First-principles data

| Formula | Space group | Theory | Transverse speed of sound in a polycrystal [km/s] | Elastic Debye temperature [K] |
|---|---|---|---|---|
| Ba2LiAuO4 | P4/mmm | DFT (PBEsol) | 2.330 | 310.4 |
| Ge2SnTe2S2 | Cm | PET-OMAD-S (machine-learned potential) | 1.631 | 186.2 |
| In2Ga3AlP6 | P3m1 | DFT (PBEsol) | 3.188 | 377.8 |
| Nb5Ge | Cmmm | HSE06 hybrid DFT | 2.631 | 340.7 |